| Crystal | System | Theory | Remark | Length of the newly formed H-Ge bond in the product [angstrom] | Length of the newly formed Sn-Ge bond in the product [angstrom] |
|---|---|---|---|---|---|
| Ge(001) 2×1 surface without co-adsorbates | reaction SnH3* → SnH2* + H* (decomposition of an adsorbed fragment; the group's H moves to a surface Ge atom that is bonded to its site, and its Sn atom bonds to a surface Ge atom that is bonded to its site) at neighbouring atoms of two dimers in one row (Ge-SnH3 and Ge-H), surface supercell of 2.56 nm² | r2SCAN+rVV10 | a state with two lone dangling bonds may have a lower, spin-polarized form | 1.55 | 2.62 |